Simulation summary

r2SCAN predicts that a neutral N vacancy in LiZnN in F-43m (N-rich) has a defect formation enthalpy ΔHf of 2.5 eV.
r²SCAN+U predicts that a neutral vanadium monovacancy (v_{V}) in Ca2VO4 in No. 55 (V-rich) has a defect formation enthalpy ΔHf of 5.8 eV.